Simulation summary

Y2PdSn6(130) surface (Cmmm, No. 65)
functional: DFT (r2SCAN)
surface energy: 0.81 J/m2

Ba4GeTe2(100) surface (I-42d, No. 122)
functional: r²SCAN+rVV10
surface energy: 0.56 J/m2

K2Sn2W3O12(111) surface (I213, No. 199)
functional: DFT (r2SCAN)
remark: may be polar
surface energy: 0.41 J/m2

Zr2VRe3(01-15) surface (R-3m, No. 166)
functional: DFT (r2SCAN)
surface energy: 3.00 J/m2

ThSnTe3(100) surface (Pnma, No. 62)
functional: r²SCAN+rVV10
remark: perhaps lowered by a distortion
surface energy: 0.23 J/m2

Ir3Sn7(111) surface (Im-3m, No. 229)
functional: DFT (r2SCAN)
surface energy: 0.78 J/m2

HfW7(010) surface (C2/m, No. 12)
functional: DFT (r2SCAN)
surface energy: 3.22 J/m2

CuMg24Cd7O31F(010) surface (Cm, No. 8)
functional: DFT (r2SCAN)
surface energy: 1.40 J/m2

weberite-type La3TaO7(101) surface
functional: DFT (r2SCAN)
surface energy: 0.88 J/m2

Hf2Zr5B4N4(0001) surface (P3m1, No. 156)
functional: DFT (r2SCAN)
surface energy: 2.56 J/m2

CaMgNi4 (F-43m), (211) surface
functional: DFT (r2SCAN)
surface energy: 1.58 J/m2

Be4Nb4N7(0001) surface (P63/m, No. 176)
functional: DFT (r2SCAN)
surface energy: 1.93 J/m2

Sr3As4 (Fdd2), (100) surface
functional: r²SCAN+rVV10
surface energy: 0.69 J/m2

Ge3Te2O12(111) surface (P213, No. 198)
functional: DFT (r2SCAN)
remark: may be polar
surface energy: 0.94 J/m2

Na3PbNb4O12(310) surface (Im-3, No. 204)
functional: DFT (r2SCAN)
surface energy: 1.17 J/m2

NaSiAsTe(010) surface (Pca21, No. 29)
functional: DFT (r2SCAN)
surface energy: 0.11 J/m2